DFT results

According to transition-state theory on rev-vdW-DF2//r2SCAN+rVV10, the reaction [C4H4N]* + HfCl4 → Cl* + [C4H4N]HfCl3* at a full inhibitor layer of pyrrole (bound by pyrrole → C4H4N* + ½ H2; 4.0 per nm²) on clean Cu(111) surface (1.48 nm² cell, gas at 10 Pa) (remark: not checked against measurements; an unconfirmed saddle; with estimated vibrations) has a log₁₀ of the net reaction rate per surface site (s⁻¹) at 150 °C, side reactions ignored of 4.2, a log₁₀ of the net reaction rate per surface site (s⁻¹) at 250 °C, side reactions ignored of 3.9 and a log₁₀ of the net reaction rate per surface site (s⁻¹) at 350 °C, side reactions ignored of 1.7. At the rev-vdW-DF2//r2SCAN+rVV10 level, the reaction [C3H8N]* + Hf(NMe2)4 → NMe2* + [C3H8N]Hf(NMe2)3* (Hf(NMe2)4 = tetrakis(dimethylamido)hafnium) at a full inhibitor layer of trimethylamine (bound by NMe3 → C3H8N* + ½ H2; 3.2 per nm²), less one molecule per cell, on clean Ru(0001) surface (1.57 nm² cell) (remark: not checked against measurements) shows a reaction energy from the separated reactants to the adsorbed products of -0.11 eV. At the B2GP-PLYP-D3(BJ)//ωB97X-D3(BJ) level, gas-phase SiH2I fragmenting into SiH2 and atomic iodine (remark: not checked against measurements) shows a dissociation energy at 0 K of 2.34 eV. At the r2SCAN+rVV10 level, the reaction [C4H10N]* + Ru(tmm)(CO)3 → [C4H10N]Ru(tmm)(CO)2* + CO (Ru(tmm)(CO)3 = tricarbonyl(trimethylenemethane)ruthenium) at a full inhibitor layer of butylamine (bound by BuNH2 → C4H10N* + ½ H2; 5.6 per nm²) on bare TiN(100) (1.78 nm² cell) (remark: not checked against measurements; from a constrained structure, not a true saddle) shows a TS energy relative to separated reactants of 3.36 eV. According to scalar-relativistic r2SCAN, the isolated neutral Sc–Hg diatomic system (lowest electronic state found) has an energy of the next electron configuration found above the lowest at 0.8 Å separation of 0.18 eV, an energy of the next electron configuration found above the lowest at 0.9 Å separation of 0.56 eV, an energy of the next electron configuration found above the lowest at 1.2 Å separation of 0.36 eV, an energy of the next electron configuration found above the lowest at 1.3 Å separation of 0.34 eV, an energy of the next electron configuration found above the lowest at 1.4 Å separation of 0.32 eV and an energy of the next electron configuration found above the lowest at 1.5 Å separation of 0.04 eV. According to r2SCAN with semicore states, an O atom (bonded to 2 In and 2 Zn at 1.95 to 2.31 Å) in amorphous InGaZnO_x (In/Ga/Zn molar ratio 1/1/4) (defect-free, quenched sample 1) (remark: such values missed their lab check; a learned potential made the glass) has a ¹⁷O NMR quadrupolar coupling parameter C_Q of 2.59 MHz. According to r2SCAN, a Ga atom (bonded to 4 O; 3.58 Å from the defect) at an O vacancy holding one H (charge +1; as H on metal; the missing O was bonded to 3 In; nearest metals In at 1.8 Å, In at 2.2 Å, In at 2.3 Å, In at 3.2 Å and In at 3.6 Å) in amorphous InGaZnO_x (In/Ga/Zn molar ratio 10/1/1) (remark: not checked against measurements; a learned potential made the glass; without the cell's charged background, about 0.2 eV higher per unit of positive charge; with the core hole its sign may differ) has an initial-state chemical shift of the Ga 1s binding energy from its mean in the defect-free film of -0.10 eV and a ΔEB(Ga 1s, initial state) with respect to the same site in the defect-free cell of 0.09 eV. According to HSE06 on r2SCAN geometries, a Ga atom (bonded to 5 O; 2.38 Å from the defect) at interstitial H (charge -1; as a hydroxyl; nearest metals Ga at 2.4 Å, Ga at 2.4 Å, Ga at 2.4 Å, Ga at 2.5 Å and Ga at 2.8 Å) in amorphous InGaZnO_x (In/Ga/Zn molar ratio 1/4/1) (remark: such values missed their lab check; a learned potential made the glass; it may ionize in a larger cell; metals trap two of the electrons, and in HSE06 such forms are almost never as stable as charge +1) has a ⁷¹Ga quadrupolar coupling constant C_Q of 21.3 MHz. According to a collision-limit estimate on ωB97M(2)//PBE0-D3(BJ), the gas-phase reaction Zr(MeCp)I3 → Zr(MeCp)I2 + I (remark: not checked against measurements) has a log10 of the upper-bound first-order rate constant (s⁻¹) in the high-pressure limit at 200 °C of -17.7, a log10 of the upper-bound first-order rate constant (s⁻¹) in the high-pressure limit at 300 °C of -11.6 and a log10 of the upper-bound first-order rate constant (s⁻¹) in the high-pressure limit at 400 °C of -7.3. At the r2SCAN level, Hf on Ta's site in B-Ta2O5 (C2/c) shows a Hf–O nearest-neighbour bond length for charge +1 of 1.93 Å, a magnitude of the Hf displacement from its lattice site for defect charge +1 of 0.24 Å, a Hf–O nearest-neighbour bond length for charge 0 of 1.97 Å and a magnitude of the Hf displacement from its lattice site for defect charge 0 of 0.13 Å. At the ωB97M-V//r2SCAN+rVV10 with a CCSD(T) cluster correction level, the reaction O-H* + SiH3(NSi2H6) → O-SiH2(NSi2H6)* + H2 (first ligand exchange) on amorphous SiO2 with 4.1 OH/nm² (1.45 nm² cell) (remark: not checked against measurements; one patch of a glass that a learned potential made) shows an adsorption energy before reaction (negative if bound) of -0.77 eV, a reaction energy ΔE, separated reactants → separated products of -1.40 eV, a pre-desorption reaction energy, from separated reactants to adsorbed products of -1.46 eV and an E_des of the gaseous product of 0.06 eV. At the r2SCAN-D4/SMD//B3LYP-D4 level, the aqueous cleavage of the Si-O bond of SiF2-O in the ring SiF2O(SiH2O)2 (a cluster model of strained SiO2) by water (helped by H3PO4) (3 further explicit waters, etchant at 1 mol/L, associative path) (remark: this method missed its lab check; the change with temperature is unreliable) shows a log10(k_Eyring/s⁻¹) per bond at 80 °C with 1 mol/L etchant of 4.2 and a log10(k_Eyring/s⁻¹) per bond at 160 °C with 1 mol/L etchant of 3.8.